Simulation summary

PBE+D3(BJ) gives TaW3S2Se6 in Pm (-0.75% uniaxial strain along [001]) a lattice parameter a of 5.690 Å, a lattice constant b of 3.282 Å, a lattice parameter c of 12.42 Å, a crystal density of 9.095 g/cm³, a nearest-neighbor distance averaged over all atoms of 2.501 Å and a shortest S nearest-neighbour distance of 2.424 Å. DFT-LDA gives WMoN2 in P3m1 (+0.5% (0001) biaxial strain) a lattice parameter a of 2.839 Å, a lattice parameter c of 11.31 Å, a crystal density of 12.95 g/cm³, a nearest-neighbor distance averaged over all atoms of 2.142 Å, a shortest N nearest-neighbour distance of 2.119 Å and a largest N–ligand distance in the first coordination shell of 2.221 Å. DFT (PBEsol) predicts that HfWO5 in Cm has a lattice parameter a of 13.21 Å, a lattice constant b of 3.835 Å, a lattice parameter c of 3.904 Å, a crystal density of 7.430 g/cm³, a nearest-neighbor distance averaged over all atoms of 1.891 Å and a conventional unit-cell parameter β of 90.34 °. PBE+U gives LiCrSnO4 in Imma a lattice parameter a of 6.046 Å, a lattice constant b of 6.296 Å and a lattice parameter c of 8.659 Å. PBE+U gives CoTiSbO6 in P42nm a lattice parameter a of 4.653 Å and a lattice parameter c of 9.180 Å. DFT (PBEsol) predicts that Y6CoBr10 in P-1 (uniaxial [100] strain of -3%) has a lattice parameter a of 6.944 Å. DFT (PBE) predicts that V4Ni4Si5P2 in I4/mmm has a lattice parameter a of 12.28 Å and a lattice parameter c of 4.873 Å. DFT (PBEsol) predicts that LiAgGa2O4 in P3m1 has a lattice parameter a of 3.127 Å, a lattice parameter c of 22.66 Å, a crystal density of 5.511 g/cm³, a nearest-neighbor distance averaged over all atoms of 1.886 Å, a shortest Li nearest-neighbour distance of 1.902 Å and a largest Li–ligand distance in the first coordination shell of 2.047 Å.